DD-RSH-CAM gives interstitial arsenic (As<sub>i</sub>) in ordered inverse spinel zinc orthostannate in No. 91 a nearest-neighbour As–O distance, charge state +3 of 1.72 Å and a nearest-neighbour As–O distance, charge state +1 of 1.81 Å.

DD-RSH-CAM gives interstitial arsenic (As<sub>i</sub>) in rhombohedral lanthanum aluminate in No. 167 a nearest-neighbour As–O distance, charge state +3 of 1.82 Å, a nearest-neighbour As–O distance, charge state +1 of 2.03 Å and a nearest-neighbour As–O distance, charge state -1 of 1.78 Å.